Compound	Symmetry	Case	Functional	c-axis κ_lat at 300 K from first-principles Boltzmann transport (r²SCAN) [W/(m·K)]	expt.
Zn3GeAs2Se2	P-4m2	temperature: 300	r2SCAN+rVV10	11.94	-
wurtzite CdS	No. 186	temperature: 300	DFT (r2SCAN)	14.25	thermal conductivity 20 W/(m K) (along c, 300 K)
ordered KMg0.75Zn0.25As	No. 111	temperature: 300	DFT (r2SCAN)	1.28	-
KBaBiUO7	Imma	temperature: 300	DFT (r2SCAN)	1.62	-
Cu2CdSiTeSe3	No. 8	-	DFT (r2SCAN)	2.96	-
K2CuVSe2S2	No. 2	temperature: 300	DFT (r2SCAN)	0.40	-
Be4Al3Si5C7N3	R3m	temperature: 300	r2SCAN+rVV10	63.44	-
SbBO4	No. 141	temperature: 300	DFT (r2SCAN)	28.43	-
LaGeAsO6	No. 149	temperature: 300	DFT (r2SCAN)	7.69	-
LiVMo2Se6	P63/mcm	temperature: 300	DFT (r2SCAN)	0.65	-
CsAgCuVTe4	No. 33	temperature: 300	r2SCAN+rVV10	0.48	-
LuCuO2	No. 166	temperature: 300	DFT (r2SCAN)	22.08	-
LiGaGe2N4	No. 31	temperature: 300	DFT (r2SCAN)	75.29	-
PtSi2S6	No. 162	temperature: 300	r2SCAN+rVV10	2.44	-
BaDy2O4	Pnma	temperature: 300	DFT (r2SCAN)	3.76	-
zircon-type TaBO4	-	temperature: 300	DFT (r2SCAN)	52.12	-